According to r2SCAN+rVV10, wurtzite-structure ZnO containing 8.33 at.% lithium and 8.33 at.% gallium relative to total cations (no applied stress, one SQS realization with cell contents Zn40Li4Ga4O48, uniformly poled (one domain)) (remark: this method missed its lab check) has a piezoelectric coefficient d33 of 13.8 pm/V, a piezoelectric coefficient d31 of -6.6 pm/V, a piezoelectric coefficient d15 of -13.7 pm/V and an effective thin-film piezoelectric constant d33,f, clamped in plane, along c of 6.85 pm/V.
According to r2SCAN meta-GGA, polar orthorhombic (Pca21) Hf0.5Zr0.5O2 with Ge on 6.25% of the cation sites and Ti on 6.25% of the cation sites (stress-free, one quasi-random Hf14Zr14Ge2Ti2O64 cell, single domain, axis 1 the long one and 3 along the polarization as counted from fluorite) (remark: not checked against measurements; uncertain, as one strain is very soft; functionals disagree widely) has a piezoelectric coefficient d33 of -14.6 pm/V.
At the HSE06 hybrid DFT level, wz-ZnO alloyed with Se at an anion fraction of 8.33% (monodomain state, Zn48O44Se4 cell at its equilibrium lattice parameters) (remark: the same calculation in r2SCAN+rVV10 missed its lab check) shows a piezoelectric coefficient d33 of 9.4 pm/V, a piezoelectric coefficient d31 of -4.6 pm/V, a piezoelectric coefficient d15 of -10.0 pm/V and an effective thin-film piezoelectric constant d33,f, clamped in plane, along c of 5.26 pm/V.
According to r2SCAN+rVV10, indium-doped wurtzite Al0.67Sc0.33N (2.08% of cation sites) (no applied stress, one SQS realization with cell contents Al31Sc16InN48, uniformly poled (one domain)) (remark: this method missed its lab check) has a piezoelectric coefficient d33 of 22.5 pm/V, a piezoelectric coefficient d31 of -8.2 pm/V, a piezoelectric coefficient d15 of -2.5 pm/V and an effective thin-film piezoelectric constant d33,f, clamped in plane, along c of 11.97 pm/V.
According to DFT (PBEsol), wurtzite-structure GaN containing 25 at.% calcium and 25 at.% hafnium relative to total cations (no applied stress, one SQS realization with cell contents Ga24Ca12Hf12N48, uniformly poled (one domain)) (remark: the same calculation in r2SCAN+rVV10 missed its lab check) has a piezoelectric coefficient d33 of 27.4 pm/V, a piezoelectric coefficient d31 of -10.6 pm/V, a piezoelectric coefficient d15 of -4.2 pm/V and an effective thin-film piezoelectric constant d33,f, clamped in plane, along c of 12.51 pm/V.
According to r2SCAN+rVV10, polar orthorhombic (Pca21) HfO2 with Ce on 6.25% of the cation sites, with the dopants filling adjacent cation planes in turn, normal to the polar phase's c axis (stress-free, Hf30Ce2O64 cell, single domain, axis 1 the long one and 3 along the polarization as counted from fluorite) (remark: not checked against measurements) has a piezoelectric coefficient d33 of -2.5 pm/V, a piezoelectric coefficient d31 of -2.5 pm/V, a piezoelectric coefficient d32 of -1.9 pm/V, a piezoelectric coefficient d15 of -2.2 pm/V, a piezoelectric coefficient d24 of 6.6 pm/V and an effective thin-film piezoelectric constant d33,f, clamped in plane, along c of -3.92 pm/V.
At the HSE06 hybrid DFT level, zinc-doped wurtzite BeO (41.7% of cation sites) (no applied stress, one SQS realization with cell contents Be28Zn20O48, uniformly poled (one domain)) (remark: not checked against measurements; uncertain, as one strain is very soft) shows a piezoelectric coefficient d33 of 3.1 pm/V, a piezoelectric coefficient d31 of -0.7 pm/V and a piezoelectric coefficient d15 of 1.2 pm/V.
According to DFT (PBEsol), polar orthorhombic (Pca21) ZrO2 with S on 3.12% of the anion sites (stress-free, Zr32O62S2 cell, single domain, axis 1 the long one and 3 along the polarization as counted from fluorite) (remark: not checked against measurements) has a piezoelectric coefficient d33 of -3.2 pm/V, a piezoelectric coefficient d31 of -1.3 pm/V, a piezoelectric coefficient d32 of -3.5 pm/V, a piezoelectric coefficient d15 of -2.7 pm/V, a piezoelectric coefficient d24 of 10.7 pm/V and an effective thin-film piezoelectric constant d33,f, clamped in plane, along c of -4.92 pm/V.
At the HSE06 hybrid DFT level, wurtzite-structure GaN containing 16.7 at.% zinc and 16.7 at.% tin relative to total cations (no applied stress, one SQS realization with cell contents Ga32Zn8Sn8N48, uniformly poled (one domain)) (remark: the same calculation in r2SCAN+rVV10 missed its lab check) shows a piezoelectric coefficient d33 of 3.6 pm/V, a piezoelectric coefficient d31 of -1.8 pm/V, a piezoelectric coefficient d15 of -3.7 pm/V and an effective thin-film piezoelectric constant d33,f, clamped in plane, along c of 2.61 pm/V.
According to DFT-LDA, indium-doped wurtzite Ga0.75Sc0.25N (2.08% of cation sites) (no applied stress, one SQS realization with cell contents Ga35Sc12InN48, uniformly poled (one domain)) (remark: the same calculation in r2SCAN+rVV10 missed its lab check) has a piezoelectric coefficient d33 of 9.5 pm/V, a piezoelectric coefficient d31 of -3.9 pm/V, a piezoelectric coefficient d15 of -3.9 pm/V and an effective thin-film piezoelectric constant d33,f, clamped in plane, along c of 5.85 pm/V.
At the r2SCAN meta-GGA level, polar orthorhombic (Pca21) HfO2 with Sc on 9.38% of the cation sites and P on 9.38% of the cation sites (stress-free, one quasi-random Hf26Sc3P3O64 cell, single domain, axis 1 the long one and 3 along the polarization as counted from fluorite) (remark: not checked against measurements; functionals disagree widely) shows a piezoelectric coefficient d33 of 0.5 pm/V and an effective thin-film piezoelectric constant d33,f, clamped in plane, along c of -1.69 pm/V.
According to r2SCAN+rVV10, polar orthorhombic (Pca21) ZrO2 with Co on 9.38% of the cation sites and compensating vacancies on 4.69% of the O sites (stress-free, one quasi-random Zr29Co3O61 cell, single domain, axis 1 the long one and 3 along the polarization as counted from fluorite) (remark: not checked against measurements) has a piezoelectric coefficient d33 of -1.0 pm/V, a piezoelectric coefficient d31 of 1.0 pm/V, a piezoelectric coefficient d32 of -3.3 pm/V, a piezoelectric coefficient d15 of 0.2 pm/V, a piezoelectric coefficient d24 of 11.2 pm/V and an effective thin-film piezoelectric constant d33,f, clamped in plane, along c of -2.02 pm/V.
At the r2SCAN meta-GGA level, polar orthorhombic (Pca21) HfO2 with Er on 18.8% of the cation sites and compensating vacancies on 4.69% of the O sites (stress-free, one quasi-random Hf26Er6O61 cell, single domain, axis 1 the long one and 3 along the polarization as counted from fluorite) (remark: not checked against measurements; the polar phase is strongly distorted; functionals disagree widely) shows a piezoelectric coefficient d33 of -0.4 pm/V and an effective thin-film piezoelectric constant d33,f, clamped in plane, along c of -0.13 pm/V.
At the r2SCAN meta-GGA level, wurtzite-structure AlN containing 8.33 at.% beryllium and 8.33 at.% zirconium relative to total cations (no applied stress, one SQS realization with cell contents Al40Be4Zr4N48, uniformly poled (one domain)) (remark: the same calculation in r2SCAN+rVV10 missed its lab check) shows a piezoelectric coefficient d33 of 8.2 pm/V, a piezoelectric coefficient d31 of -3.2 pm/V, a piezoelectric coefficient d15 of -2.5 pm/V and an effective thin-film piezoelectric constant d33,f, clamped in plane, along c of 5.78 pm/V.
At the DFT-LDA level, polar orthorhombic (Pca21) ZrO2 with Gd on 18.8% of the cation sites and compensating vacancies on 4.69% of the O sites (stress-free, one quasi-random Zr26Gd6O61 cell, single domain, axis 1 the long one and 3 along the polarization as counted from fluorite) (remark: not checked against measurements; the polar phase is strongly distorted; a more distorted form of the stress-free polar phase is lower; linear only in small strains; functionals disagree widely) shows a piezoelectric coefficient d33 of -2.4 pm/V and an effective thin-film piezoelectric constant d33,f, clamped in plane, along c of 0.06 pm/V.
According to DFT-LDA, polar orthorhombic (Pca21) Hf0.5Zr0.5O2 with Ta on 3.12% of the cation sites and N on 1.56% of the anion sites (stress-free, one Zr16Hf15TaO63N SQS, monodomain, 1 = long axis, 3 = polarization direction with fluorite as the nonpolar reference) (remark: not checked against measurements) has a piezoelectric coefficient d33 of -2.7 pm/V, a piezoelectric coefficient d31 of -1.3 pm/V, a piezoelectric coefficient d32 of -2.3 pm/V, a piezoelectric coefficient d15 of -2.1 pm/V, a piezoelectric coefficient d24 of 8.4 pm/V and an effective thin-film piezoelectric constant d33,f, clamped in plane, along c of -3.96 pm/V.